Computed values

Task: estimate the rMS-RPBEl result for rhombohedral Be₂KBO₃F₂ [R32] ((101̄0) biaxial strain, ε = -2.25%).
Answer: total energy per atom referenced to zero strain 5.725 meV atom⁻¹ and half-trace of the in-plane stress tensor (compression negative) -2.818 GPa

Q: What does r2SCAN meta-GGA give for orthorhombic GaIn₄PAs₄ [Imm2] (-2.4% axial strain along [010] at fixed cross-section)?
A: The total energy per atom referenced to zero strain is 5.601 meV atom⁻¹ and the longitudinal stress in uniaxial tension (+) or compression (−) is -2.854 GPa.

Q: What does PET-MAD-S 1.6 (machine-learned potential) give for Pb2CdS3 [Immm] (+1.5% biaxial strain in the (001) plane)?
A: The total energy per atom referenced to zero strain is 3.491 meV atom⁻¹ and the half-trace of the in-plane stress tensor (compression negative) is 1.486 GPa.

Q: What does PET-MAD-S 1.6 (machine-learned potential) give for A15 vanadium-gallium [Pm3̄n] (under biaxial strain of +3% in the (001) plane, other dimensions fixed)?
A: The total energy per atom referenced to zero strain is 23.90 meV atom⁻¹ and the half-trace of the in-plane stress tensor (compression negative) is 9.231 GPa.